Simulation summary

crystal  symmetry  system  method  remark  result
Si2N2O  Cmc21, No. 36  (V_O–N_O) defect complex, charge 0, spin 1/2, about Cs symmetry, nucleus: N with 3 Si at 1.72 to 1.73 Å, 2.74 Å from the atom with the most spin, mean of 2 alike  HSE06 hybrid DFT  -  isotropic ¹⁴N hyperfine coupling a 1.53 MHz; axial ¹⁴N hyperfine coupling b (A∥ = a + 2b) 1.84 MHz; quadrupole coupling eQVzz/h of ¹⁴N -2.05 MHz; field-gradient asymmetry η 0.05; net spin on the atom (in its Voronoi cell) 0.029 electrons; net s spin on the atom (in its PAW sphere) 0.001 electrons
chlorinated m-HfO2(-111) with 9.2 Cl/nm²  -  reaction Hf(SCH3)* + Cl* + CH3SH(g) → Hf(SCH3)2* + HCl(g) at a top Hf atom (originally bonded to 4 O and 3 Cl), 1.31 nm² surface cell  HSE06-D3(BJ)//r2SCAN+rVV10  not checked against measurements; includes the strain of a crowded layer; may include a rearrangement of the surface  reaction energy of the ligand's uptake 0.15 eV
amorphous In2O3  -  In atom (bonded to 6 O at 2.12 to 2.37 Å), pristine, quenched model 1  LAK on r2SCAN geometries  such values missed their lab check, which had only other elements; a learned potential made the glass  quadrupole coupling C_Q of ¹¹⁵In -156 MHz
magnesium at the Σ5 (310)[001] symmetric tilt grain boundary in fcc copper  -  solute replacing Cu at 1.6 Å from the GB plane, coverage of 1 atom per 0.81 nm²  r2SCAN meta-GGA  this method missed its lab check  segregation energy from a substitutional site in bulk Cu (negative if bound) -0.29 eV